We ran r²SCAN0 on cementite (Fe3C) (Pnma) and found that its net magnetic moment μ is 2.37 μB per atom. Experimentally, it has a saturation moment per atom of 1.2 μB (cementite, 291 K, average per Fe atom at 18 C).
We ran HSE06 on CsCdInTe3 (C2/c, #15) (on the r2SCAN+rVV10 structure) and found that its calculated Eg (direct) is 2.11 eV. Experiment gives it a band gap of 1.78 eV (monoclinic).
We ran r2SCAN on LTB (Li2B4O7) (I41cd, #110) and found that its E_form is -2.59 eV/atom. Experiment gives it a formation enthalpy of -804 kcal/mol, or -2.68 eV/atom (298 K).
We ran rev-vdW-DF2 on blythite (Mn5Si3O12) and found that its E_form is -2.13 eV/atom.